Calculated properties

Within r2SCAN meta-GGA, intergranular diffusion of Co along the Σ5 (310)[001] symmetrical tilt boundary in fcc Ir (remark: this method missed its lab check) is found to have an energy barrier for Co interstitial or interstitialcy migration along [001] of 1.42 eV and an energy barrier for Co interstitial or interstitialcy migration along [1-30] of 1.72 eV.